Computed values

C₂Si (P3m1), -3.6% biaxial strain in the (0001) plane, other dimensions held by Tersoff (force field) -> lowest q = 0 optical phonon frequency ν_opt (minus sign if imaginary) 252.8 cm-1